Simulation summary

interstitial H near the polar-face SiO₂/4H-SiC interfaces, model 3, 3.1 Å into the amorphous SiO₂ from interface 1, the Si face, (0001), of 4H-SiC against SiO₂, bonded to 1 O at charge +1, bonded to 1 Si at charge -1
functional: DFT-r2SCAN
remark: one site in one model; its depth differs with its charge; the same calculation in HSE06 missed its lab check
transition level above valence band of 4H-SiC (+1/-1): 1.48 eV